Calculated properties

We ran HSE06 on monoclinic Rb2KInI3Br (Pm, #6) and found that its calculated energy band gap is 3.71 eV.
When hexagonal V2GaC (vanadium gallium carbide) (P6_3/mmc, #194) (uniaxial strain ∥ [11-20]: +3.6%) is calculated with PBEsol, the volume is 11.8 Å³ per atom.
We ran PBEsol on monoclinic Cu2B2S3Se (C2, #5) and found that its electron band mass is 0.44 m₀.
We ran r2SCAN on triclinic AlGa3Se6 (aluminum gallium selenide) (P1, #1) (remark: doubtful) and found that its directionally averaged hole effective mass (harmonic mean) is 0.608 m₀.